## Y2CoNiB2N2 (#115)
MACE-MPA-0 (machine-learned potential) results
bulk modulus: 183 GPa

## TaPd2 (#63)
MACE-MPA-0 (machine-learned potential) results
remark: doubtful
bulk modulus: 216 GPa

## CuAgZnSiTe4 (I-4)
PET-OMat-S (machine-learned potential) results
bulk modulus: 46 GPa

## BaAgP (#187)
r²SCAN results
bulk modulus: 56 GPa